[r2SCAN] Cm₃AsS₅Cl₂ in Cc: depth of the other spin channel's band edge below the valence band maximum = 0.16 eV, opposite-spin conduction band edge above the CBM = 0.01 eV
[r2SCAN] cadmium diphosphide (CdP₂) in I4₁22: B/G = 1.85, longitudinal acoustic velocity = 4.60 km s⁻¹, vt = 2.58 km s⁻¹, average speed of sound = 2.87 km s⁻¹, Debye temperature θD = 303 K, minimum phonon thermal conductivity = 0.68 W m⁻¹ K⁻¹
[r2SCAN] Ce2UOs3 in R-3m: 5d orbital population per Ce atom (occupied states) = 2.4, barycentre of the filled part of the Ce 5d band referenced to the Fermi energy = -2.61 eV, 4f orbital population per Ce atom (occupied states) = 1.1, barycentre of the filled part of the Ce 4f band referenced to the Fermi energy = -0.96 eV, 6d orbital population per U atom (occupied states) = 3.4, barycentre of the filled part of the U 6d band referenced to the Fermi energy = -3.25 eV
[r2SCAN] indium tantalate (InTaO₄) in Pbcn: 5s orbital population per In atom (occupied states) = 0.5, mean energy of the filled indium 5s states measured from the valence band edge = -5.20 eV, 5p orbital population per In atom (occupied states) = 0.7, mean energy of the filled indium 5p states measured from the valence band edge = -3.63 eV, 5d orbital population per Ta atom (occupied states) = 2.3, mean energy of the filled tantalum 5d states measured from the valence band edge = -3.58 eV